{"compound": "bare Co(0001) surface", "system": "surface Co atom (bonded to H and 9 Co, and to P of the adsorbate; 0.1 Å above the adsorbate-free surface's top heavy atom) beside intact adsorbed PH3, coverage = 1.19/nm2", "method": "r2SCAN on r2SCAN+rVV10 geometries", "remark": "at best metastable, as a reacted form is lower", "Q_Bader of Co (ground state) [e]": -0.06, "final-state Bader charge of Co, including the core-hole charge [e]": -0.11, "Co local magnetic moment (spin part, ground state) [Bohr magnetons]": 1.34, "local spin moment of Co in the presence of the core hole [Bohr magnetons]": 0.30}